We ran HSE on LuCoF6 (space group R-3) and found that its net magnetic moment μ is 0.50 Bohr magnetons per atom.
We ran DFT-LDA on Au2CrO2 (space group P-3m1) (remark: doubtful: the k-mesh, or the interpolation on it, may be too coarse) and found that its net magnetic moment μ is 0.54 Bohr magnetons per atom.
We ran DFT-LDA on PtPdCoNi (space group Imma) and found that its net magnetic moment μ is 0.85 Bohr magnetons per atom.
We ran HSE on Sr2RuInO6 (space group Fm-3m) (on the lattice of Sr2RuAlO6) and found that its net magnetic moment μ is 0.30 Bohr magnetons per atom.
When Ru3Ga (space group Fm-3m) is calculated with r²SCAN+SOC, the net magnetic moment μ is 0.64 Bohr magnetons per atom.
We ran DFT-LDA on La2NiO2 (space group I4/mmm) (remark: doubtful: the cell's symmetry or starting geometry may have kept it from a lower structure) and found that its net magnetic moment μ is 0.00 Bohr magnetons per atom.
When alpha-O (space group C2/m) is calculated with HSE06+D3(BJ), the net magnetic moment μ is 1.00 Bohr magnetons per atom.
When IrAg2Co3 (space group P2/m) is calculated with LAK, the net magnetic moment μ is 1.19 Bohr magnetons per atom.